Simulation summary

compound; space group; case; method; Seebeck coefficient at 600 K (doping 1e+18 per cm³) [μV/K]; Seebeck coefficient at 600 K (doping 1e+19 per cm³) [μV/K]; Seebeck coefficient at 600 K (doping 1e+20 per cm³) [μV/K]; Seebeck coefficient at 600 K (doping 1e+21 per cm³) [μV/K]
TiS3; P2_1/m, No. 11; holes; HSE06 + spin-orbit coupling; 596; 398; 204; 87